DFT results

With HSE06 on r²SCAN geometries, we obtain for an O atom (bonded to 1 In, 1 Ga and 3 Zn; 2.63 Å from the defect) at interstitial H (charge -1; as H on metal; nearest metals Zn at 1.7 Å, Zn at 1.8 Å, In at 2.2 Å, Zn at 2.5 Å and In at 3.2 Å) in InGaZnO4 in the amorphous state (remark: such values missed their lab check; a learned potential made the glass; usually not the lowest form at this charge) a ¹⁷O quadrupolar coupling constant C_Q of -2.51 MHz.